With r²SCAN+rVV10, we obtain for RbPbIn2Br5 (space group Cmc21) an E_hull of 97 meV per atom, an atomisation energy per atom of 2.89 eV/atom, a density ρ of 4.39 g/cc and a formation energy with SOC of -1.009 eV/atom. Calculations on monoclinic Th4Sb2AsP (space group P2/m, #10) with r²SCAN+rVV10 yield a P 3p PDOS at E_F (states/eV/P atom) of 0.039. Calculations on Sc2Pt2Sn (space group C2/c) with DFT (r2SCAN) yield a Pt–Pt nearest-neighbor distance of 2.60 Å, a distance between the nearest platinum and tin atoms of 2.72 Å and a distance between the nearest scandium and platinum atoms of 2.74 Å. Calculations on tetragonal Sc2ZrRh (space group P4/mmm, #123) with DFT (r2SCAN) yield an ω_p of 3.33 eV, an rms Fermi velocity ⟨v_F²⟩^(1/2) of 3.20 ×10⁵ m/s, an interconnect figure of merit ρλ of 15.4 ×10⁻¹⁶ Ω m², a smallest intraband plasma frequency of 2.67 eV, a plasma frequency along the direction where it is highest of 3.62 eV and a ρλ product along the best axis of 13.9 ×10⁻¹⁶ Ω m². Calculations on tetragonal Mg8Mn (space group I4/mmm, #139) with DFT (r2SCAN) yield a spectral reflectance R(λ) at 450 nm of 85 %, a spectral reflectance R(λ) at 550 nm of 84 %, a spectral reflectance R(λ) at 633 nm of 84 % and a spectral reflectance R(λ) at 650 nm of 84 %. With DFT (r2SCAN), we obtain for monoclinic LaRh3P2 (space group C2/m, #12) a second-order elastic constant C46 of 10.4 GPa. Calculations on monoclinic Na3Cu2IrO6 (space group C2/m, #12) with r²SCAN+U yield a cell volume per atom of 11 Å3/atom. With DFT (r2SCAN), we obtain for trigonal BaSnTeO6 (space group P-31c, #163) a V_zz(Te) of 2.09 ×10²¹ V/m², a Te quadrupolar asymmetry parameter η_Q of 0.00, a V_zz(O) of 10.3 ×10²¹ V/m², an O quadrupolar asymmetry parameter η_Q of 0.67, an O NQCC (absolute value) of 6.36 MHz and a highest-frequency O NQR line of 1.78 MHz. With hybrid DFT (HSE06), we obtain for RbFeHfS3 (space group P-1) a calculated energy band gap of 0.9 eV. With r²SCAN+rVV10, we obtain for InGa2Cl7 (space group Pna21) a shear modulus of 6.5 GPa, an elastic modulus of 16.8 GPa, a ν of 0.30, a density ρ of 3.08 g/cc, a bulk modulus of elasticity of 13.7 GPa and a Ranganathan–Ostoja-Starzewski anisotropy index of 0.47. Calculations on cubic YRh2Zn (space group Fm-3m, #225) with DFT (r2SCAN) yield a spectral reflectance R(λ) at 450 nm of 50 %, a spectral reflectance R(λ) at 550 nm of 53 %, a spectral reflectance R(λ) at 633 nm of 46 % and a spectral reflectance R(λ) at 650 nm of 50 %. Calculations on monoclinic Zr5NbC6 (space group C2/m, #12) with DFT (r2SCAN) yield a distance between the nearest niobium and carbon atoms of 2.29 Å and a distance between the nearest zirconium and carbon atoms of 2.33 Å. With r²SCAN+rVV10, we obtain for monoclinic Ca2GeSe4 (space group P2_1, #4) a ΔH_f of -1.4 eV/atom. Calculations on monoclinic TiAg9 (space group C2/m, #12) with DFT (r2SCAN) yield an average QTAIM atomic volume of Ti of 11.6 Å^3 and an average QTAIM atomic volume of Ag of 17.8 Å^3. With r²SCAN+U, we obtain for trigonal MnRhTeO6 (space group P-31c, #163) a Mn 3d PDOS at E_F (states/eV/Mn atom) of 0.34, a Rh 4d PDOS at E_F (states/eV/Rh atom) of 1.32, a Te 5s PDOS at E_F (states/eV/Te atom) of 0.009, a Te 5p PDOS at E_F (states/eV/Te atom) of 0.034 and an O 2p PDOS at E_F (states/eV/O atom) of 0.21. Calculations on VP2O7 (space group C2/c) with r²SCAN+U yield a 3d-projected electron count per V site in the occupied bands of 3.0, a mean energy of the filled vanadium 3d states measured from the valence band edge of -3.14 eV, a 3p-projected electron count per P site in the occupied bands of 1.0, a mean energy of the filled phosphorus 3p states measured from the valence band edge of -7.22 eV, a 2p-projected electron count per O site in the occupied bands of 4.8 and a mean energy of the filled oxygen 2p states measured from the valence band edge of -4.40 eV.